| crystal | symmetry | system | theory | remark | result |
|---|---|---|---|---|---|
| F-terminated β-Ga2O3(010) (11.6 F/nm²) | - | reaction Ga(Me2amd)* + 2 F* → Ga vacancy + GaF2(Me2amd)(g) (Me2amd = N,N'-dimethylacetamidinate) at a top Ga atom (originally bonded to 3 F and 2 O), simulation cell with a 1.37 nm² cross-section parallel to the surface | RPBE//r2SCAN+rVV10 | not checked against measurements; the surface is metastable, as it has a lower form | energy cost of releasing the etch product from the surface into the gas phase 2.07 eV |
| SiMe3(OMe) adsorbed on Si(100)-(2×1), with one H on each dimer atom | - | coverage 0.85 per nm², intact | RPBE-D3//r2SCAN+rVV10 | not checked against measurements | adsorption energy E_ads (negative = exothermic) -0.35 eV |
| layer of adsorbed CH2CHCH2 on the Si-terminated PtSi(011) slab (axes labelled so that b < a < c) | - | 1.58 nm² of surface per periodic cell | r2SCAN+rVV10//rev-vdW-DF2 | not checked against measurements | mean formation energy per adsorbate at 0.6 per nm², against CH4(g) and H2(g) 1.74 eV; mean formation energy per adsorbate at 1.9 per nm², against CH4(g) and H2(g) 1.77 eV; mean formation energy per adsorbate at 2.5 per nm², against CH4(g) and H2(g) 1.80 eV; mean formation energy per adsorbate at 3.2 per nm², against CH4(g) and H2(g) 1.99 eV; mean formation energy per adsorbate at 3.8 per nm², against CH4(g) and H2(g) 2.11 eV; mean formation energy per adsorbate at 5.1 per nm², against CH4(g) and H2(g) 2.27 eV |
| 1,3-dimethylimidazol-2-ylidene adsorbed on amorphous SiO2 with 4.1 OH per nm² | - | coverage 0.69 per nm², reacted: C5H9N2 (with H from the surface, unbound) | r2SCAN+rVV10 | this method missed its lab check; one small patch, and a learned potential made the glass; the surface is metastable, as it has a lower form; other products may be lower | reactive adsorption energy from the gas (negative if exothermic) -2.22 eV |
| reactant complex of the gas-phase reaction Hf(CH3)2Cp2 + Si(OH)(CH3)(OSiH3)2 → Hf(OSi(CH3)(OSiH3)2)(CH3)Cp2 + CH4 | - | singlet; second reactant: a molecular model of a silanol beside a methyl; surface modeled: a low-k organosilicate | PBE0-D3(BJ)//ωB97X-D3(BJ) | not checked against measurements | enthalpy relative to the separated reactants at 298 K -30.5 kJ mol⁻¹ |
| fcc Ir(111) / one sheet of graphene / fcc Ir(111) junction | - | listed from the bottom up, matched at 13:16:13 surface cells, strained by up to 0.2%, each crystal's close-packed rows turned from the last one's by 14° then 14°, the two leads aligned, taking the sheet's zigzag rows | r2SCAN+rVV10 | an idealized interface; a layer is distorted or partly rebuilt; a lower structure may exist | interlayer spacing (between the lower Ir and the graphene) 2.49 Å; shortest Ir-C distance (between the lower Ir and the graphene) 2.12 Å |
| gas-phase reaction Ir(hfac)(C2H4)2 → Ir(C2H4)2 + hfac | - | hfac: hexafluoroacetylacetonato | ωB97M(2)//PBE0-D3(BJ) | not checked against measurements | bond dissociation enthalpy (BDE) at 298 K 418.4 kJ mol⁻¹ |
| dissociative electron ionisation of an isolated SiCl2Br2 molecule into SiClBr2⁺, atomic chlorine and 2 outgoing electrons | - | - | CCSD(T)//ωB97X-D3(BJ) | not checked against measurements | thermochemical threshold at 0 K 12.21 eV |
| Pt(111) (clean surface) | - | reaction Hf(NMe2)4 → Hf(NMe2)3* + NMe2* (Hf(NMe2)4 = tetrakis(dimethylamido)hafnium) at a full inhibitor layer of butanethiol (bound by BuSH → C4H9S* + ½ H2; 5.4 per nm²), supercell area 1.67 nm², p_gas = 10 Pa | transition-state theory on rev-vdW-DF2//r2SCAN+rVV10 | not checked against measurements; a surface atom is drawn up, over an unknown barrier; from a constrained structure, not a true saddle; the final products' energy is unknown; with estimated vibrations | log10 of the net rate per site in s⁻¹ at 150 °C, ignoring competing reactions -46.5; log10 of the net rate per site in s⁻¹ at 250 °C, ignoring competing reactions -39.0; log10 of the net rate per site in s⁻¹ at 350 °C, ignoring competing reactions -33.9 |
| gas-phase dissociative ionization e⁻ + Mg(OMe) → Mg⁺ + OCH3 + 2 e⁻ | - | - | CCSD(T)//ωB97X-D3(BJ) | not checked against measurements | thermochemical threshold at 0 K 10.18 eV |
| an adlayer of Al(CH3) on Al-terminated γ-TiAl(110) | - | 1.37 nm² cell | r2SCAN+rVV10//rev-vdW-DF2 | not checked against measurements; the slab's lower magnetic state isn't used | mean energy of formation per adsorbate from Al(s), CH4(g) and H2(g) at 0.7 per nm² -0.33 eV; mean energy of formation per adsorbate from Al(s), CH4(g) and H2(g) at 4.4 per nm² -0.28 eV; mean energy of formation per adsorbate from Al(s), CH4(g) and H2(g) at 5.8 per nm² -0.10 eV; mean energy of formation per adsorbate from Al(s), CH4(g) and H2(g) at 7.3 per nm² -0.01 eV; mean energy of formation per adsorbate from Al(s), CH4(g) and H2(g) at 8.8 per nm² 0.10 eV; mean energy of formation per adsorbate from Al(s), CH4(g) and H2(g) at 9.5 per nm² 0.21 eV |
| bare Ir(111) slab | - | Se atom (bonded to 3 Ir of the surface) of reacted H2Se (split into Se (on Ir) and 2 × H (on Ir)), surface coverage 0.98 nm⁻² | RPBE ΔSCF on r2SCAN+rVV10 geometries | not checked against measurements; other products may be lower | Se 3d5/2 binding energy shift relative to Se bonded to 2 H in gas-phase H2Se, with the work function of the adsorbate-free surface added -2.59 eV |
| aqueous cleavage of the Si-B bond of Si(OH)3-BH3⁻ (a cluster model of boron-doped silicon) by HF | - | reactants plus 3 explicit H2O, etchant conc. 1 M, direct non-adduct route | B3LYP-D4/C-PCM | this method missed its lab check | ΔG(lower → upper point) at T = 25 °C using the barrier-determining pair from ωB97M-V 64.7 kJ mol⁻¹ |
| Ru(0001) (clean surface) | - | reaction HfCp(NMe2)3 → Hf(C5H5)(NMe2)2* + NMe2* (HfCp(NMe2)3 = (cyclopentadienyl)tris(dimethylamido)hafnium) at a full inhibitor layer of butanethiol (bound by BuSH → C4H9S* + ½ H2; 5.7 per nm²), cell footprint 1.57 nm² | rev-vdW-DF2//r2SCAN+rVV10 | not checked against measurements; a surface atom is drawn up, over an unknown barrier; from a constrained structure, not a true saddle; the inhibitors move aside, over an unknown barrier | apparent barrier (transition state vs. separated reactants) 7.97 eV; transition-state energy relative to the adsorbed state 8.57 eV; ΔE‡ shift of the TS level by the inhibitor (inhibited − uninhibited, best site on each) 9.75 eV |
| SiH2I2/MoSi2(110) (tetragonal phase, Mo/Si-terminated) | - | - | rev-vdW-DF2 | this method missed its lab check on binding energies | ΔG of adsorption at 200 °C and a pressure of 10 Pa, harmonic adsorbate model -1.56 eV; ΔG of adsorption at 300 °C and a pressure of 10 Pa, harmonic adsorbate model -1.30 eV; ΔG of adsorption at 400 °C and a pressure of 10 Pa, harmonic adsorbate model -1.04 eV |
| V_O with added H near the a-Al2O3/a-InGaZn4O7 interface | - | 2.2 Å deep in a-InGaZn4O7, measured from interface 1 | HSE06 | one site in one model; the passivant doesn't stay bonded at the defect | net spin moment of the cell at charge +2 1 μ_B; closest-neighbor bond length of the H atom, to O, charge state +2 0.978 Å; Q(H) from IAO analysis, charge state +2 0.35 e; largest local magnetic moment by Hirshfeld analysis, on Zn, charge state +2 0.18 μ_B |
| Si-O hydrolysis step in acidic wet etching of low-k OSG (modeled by the Si(OSiH3)(CH3)2-OSiH3 cluster) with aqueous H3O⁺ | - | explicit solvation by 3 further H2O, 1 mol dm⁻³ etchant, by an associative mechanism | LC-ωPBE-D3(BJ)/SMD//B3LYP-D4 | this method missed its lab check; the change with temperature is unreliable; probably too high, as the hydronium must stay beside the bond | base-10 logarithm of the per-bond Eyring rate in s⁻¹ at 80 °C and an etchant concentration of 1 mol L⁻¹ -1.6; base-10 logarithm of the per-bond Eyring rate in s⁻¹ at 160 °C and an etchant concentration of 1 mol L⁻¹ -0.6 |
| oxygen vacancy after addition of 2 H in the near-interface region of Al2O3 (amorphous) on In2O3(001) (bixbyite) | - | distance to interface 1: 4.7 Å, bixbyite In2O3 side | HSE06 | one site in one model; the passivant doesn't stay bonded at the defect; not checked against measurements | ΔE_rxn of passivation at EF = (Ec + Ev)/2 of bixbyite In2O3 (reference: H2 molecules, negative = exothermic) -2.06 eV |
| gas-phase reaction between PtCl2(CO)2 and CH3 yielding PtCl(CO)2 and CH3Cl by abstraction | - | - | transition-state theory with Eckart tunneling on ωB97M-V//ωB97X-D3(BJ) | not checked against measurements; strong spin-orbit coupling is left out | log₁₀[k∞(100 °C)/(cm³ molec⁻¹ s⁻¹)] -19.3; log₁₀[k∞(200 °C)/(cm³ molec⁻¹ s⁻¹)] -17.8; log₁₀[k∞(300 °C)/(cm³ molec⁻¹ s⁻¹)] -16.8; log₁₀[k∞(400 °C)/(cm³ molec⁻¹ s⁻¹)] -16.1 |
| amorphous phase of In-Ga-Zn-O with 5:1:6 cation stoichiometry | - | O atom (bonded to 3 In and 1 Zn; 3.83 Å from the defect) at interstitial H (charge +1; as a hydroxyl; nearest metals Zn at 2.2 Å, Zn at 2.3 Å, Zn at 2.4 Å, In at 2.8 Å and In at 2.9 Å) | r2SCAN | such values missed their lab check; a learned potential made the glass | C_Q(¹⁷O) 1.84 MHz; electric field gradient asymmetry parameter 0.62 |
| hydroxylated anatase TiO2(001), with 4.7 terminal OH per nm², after adsorbing 0.8 HF per nm² | - | 1.28 nm² cell | r2SCAN+rVV10 | a rebuilt layer, which a real surface needn't reach; from a provisional projection | mean ICOHP for H-O pairs where the added H binds to 1 O -9.15 eV; ICOBI bond index of the H–O bonds, averaged over added H with O coordination number 1 0.79 |
| adsorbate-free Ru(0001) against model SiOCH (methylated a-SiO2, 2.8 Si-bound CH3 and 1.4 OH per square nanometre) | - | initial uptake of (2,4-dimethylpentadienyl)(ethylcyclopentadienyl)ruthenium after the inhibitor bis(dimethylamino)dimethylsilane (100 Pa; a layer with a one-molecule gap in each cell wherever it stays, which leaves SiOCH with none), gas-phase precursor at a pressure of 10 Pa | transition-state theory on r2SCAN+rVV10 (no better than guessing on published processes) | this method missed its lab check on sticking probabilities; first steps on ideal surfaces, not a film's selectivity; one patch of a glass that a learned potential made; the limits are for a further step that takes 1 s or no time; the slab may have a lower form; this approach missed its lab check on selectivity; uptake on Ru(0001) may be too high; uptake on SiOCH may be too low | lower bound on log10 of the ratio of uptake rates, Ru(0001) to SiOCH, at 150 °C 11.2; upper estimate of log10 of the uptake rate on Ru(0001) relative to SiOCH at 150 °C 12.7 |
| hydroxylated α-Al2O3(0001), with 15.3 bridging OH per nm² | - | In atom (in C2H6In; bonded to 2 C, and to 2 O of the surface) of the adsorbed product of the step O-H* + InMe3 → O-InMe2* + CH4, coverage 0.73 per nm² | r2SCAN ΔSCF on r2SCAN+rVV10 geometries | its lab check passed, but had no case like this; its calibration, in a metal, may not carry over; the product may have lower forms | In 3d5/2 core-level binding energy (CLBE, from the surface's pre-adsorption vacuum level, aligned to one measured peak) 448.80 eV |
| Ru(ads) on the Os2Al3-type Ru2Al3(001) surface (Al termination) | - | bulk-terminated, minimum-surface-energy termination | PBEsol | not checked against measurements; uses lower magnetic states in which it wasn't relaxed | effective energy of formation at 300 °C with respect to the bulk stoichiometric crystal 2.32 eV |
| Sr-Ti co-doped wurtzite GaN with 8.33% Sr and 8.33% Ti on the cation sites | - | single-domain, fully relaxed Ga40Sr4Ti4N48 supercell, one special quasi-random structure | r2SCAN+rVV10 | - | clamped-ion piezoelectric coefficient e33 -0.89 C/m2; relaxed-ion minus clamped-ion piezoelectric constant e33 1.73 C/m2; clamped-ion elastic modulus C33 403 GPa |
| gaseous Ru(CO)2(CNMe) | - | name: dicarbonyl(methyl isocyanide)ruthenium | ωB97M-V//ωB97X-D3(BJ) | not checked against measurements; unsure, as CCSD(T) disagrees | adiabatic ionization energy 6.24 eV |
| ion-pair production in the gas phase (e + AsFCl2 → AsCl2⁺ + F⁻ + e) | - | - | r2SCAN-D4//ωB97X-D3(BJ) | not checked against measurements | thermochemical threshold at 0 K 9.88 eV |
| cleavage of the Si(O)H2–H bond in gas-phase SiH3O | - | parent molecule: siloxy radical | ωB97M-V//ωB97X-D3(BJ) | not checked against measurements | bond cleavage energy at 0 K 1.28 eV |
| AlHF2 adsorbed on Al-terminated RuAl(100) | - | - | optB88-vdW//rev-vdW-DF2 | the same calculation in rev-vdW-DF2 missed its lab check | E_ads (negative if bound) -2.48 eV; reaction energy of formation from solid aluminum, gaseous HF and gaseous H2 -4.97 eV |
| CH3C(CH2)NCHCNC dissociation into CH3C(CH2)NCHC and CN on the Ni-terminated (100) surface of δ-Ni2Si (lattice axes b < a < c) | - | - | r2SCAN+rVV10//rev-vdW-DF2 | the same calculation in rev-vdW-DF2 missed its lab check | forward activation barrier from the adsorbed reactant 0.82 eV |
| ScAl | Pm-3m, #221 | F at a vacancy trap on the Sc sublattice, 2 Al and 3 Sc around the F atom, energy to form the vacancy counted, F2 gas as the F source, removed Sc placed in a pure Sc reservoir | r2SCAN+rVV10 on rescaled r2SCAN geometries | not checked against measurements | dissolution energy neglecting zero-point vibrations -2.23 eV; dissolution energy with r2SCAN zero-point correction -2.22 eV |
| gas-phase reaction Cd(NEt2)2 → Cd(NHEt)(NEt2) + C2H4 | - | - | transition-state theory on r2SCAN-D4//PBE0-D3(BJ) | not checked against measurements; a lower saddle may have been missed | log10 k∞ (s⁻¹) at 200 °C -12.7; log10 k∞ (s⁻¹) at 300 °C -8.1; log10 k∞ (s⁻¹) at 400 °C -4.9 |